First-principles data

[mBEEF] SrRuOsO6 (P312), (11-20) surface, 7.9 Å film (remark: doubtful): maximum local spin moment = 1.722 μB
[HSE06] GaAl3P2As2(11-20) (P3m1, No. 156), d_slab = 7.9 Å: electron affinity (EA) = 3.60 eV
[PBEsol+SOC] YFePdSi2(100) (I-4m2, No. 119), d_slab = 5.9 Å (remark: doubtful): work function = 4.20 eV
[HSE06] BaCaCdSb2(100) (Cmc21, No. 36), d_slab = 4.7 Å: ionization potential = 4.22 eV
[r²SCAN] ZnIn8, (100) film, film thickness ~10 Å, {110}-oriented with respect to the parent cubic axes, Mg in place of the outermost In: average DOS within approximately ±0.2 eV of the Fermi level = 0.349 states/eV per atom
[PBEsol] CuBSe2 (Pna21, No. 33), Te incorporated on the Se sublattice (TeSe) (site 1 of 2), 1 out of 16: substitution energy = 0.80 eV
[MACE-MPA-0 (machine-learned potential)] InGa2Al2P5 (I-4m2), neutral P vacancy (next to 2 Al and 2 Ga), 30-atom cell, from the pure elements (remark: doubtful): defect formation energy = 3.20 eV
[HISS] Ca2GaAl (Cmcm, No. 63), Pb incorporated on the Ga sublattice (PbGa), 1 out of 8: average DOS within approximately ±0.4 eV of the Fermi level = 0.443 states/eV per atom
[rVV10] HfTa2TiSe8 (Cm, No. 8), sheet, 2-layer slab: average DOS within approximately ±0.2 eV of the Fermi level = 0.492 states/eV per atom
[r2SCAN+D3(BJ)] ZnTe, Ti incorporated on the Zn sublattice (TiZn), 1 out of 16: net spin magnetisation per cell = 2 μB, maximum local spin moment = 1.617 μB
[optB88-vdW] Sr2Pt3ZnGe4 (C222, No. 21), In incorporated on the Ge sublattice (InGe) (site 3 of 3), 1 out of 12 (remark: doubtful: it includes the strain energy of another functional's geometry): substitution energy = 0.06 eV
[PBEsol] NaC2O2 (P21/c, No. 14), neutral O vacancy (VO) (3-fold site), 40-atom simulation cell, with respect to the elemental phases: defect formation energy = 4.47 eV
[r2SCAN+rVV10] RuCuZn2 (C2/m), neutral Ru vacancy, 36-atom cell: average DOS within approximately ±0.4 eV of the Fermi level = 0.468 states/eV per atom
[r²SCAN] Cu2ZnSiSe4 (Pmn21, No. 31), Cl incorporated on the Se sublattice (ClSe) (site 3 of 3), 1 out of 16: cell length a = 8.059 angstrom, b lattice parameter = 6.696 angstrom, cell parameter along the c axis = 6.423 angstrom, ΔV/V (per-atom volumes) = 2.527 %
[HISS] TlFeBr4(001) (Pnna, No. 52), d_slab = 5.1 Å (remark: not the ground state): ionization potential = 8.11 eV
[rev-vdW-DF2] GeTe, Br substituting for Te (2-fold site) in a sheet, 1 in 16 (remark: doubtful: it includes the strain energy of another functional's geometry): substitution energy = -0.45 eV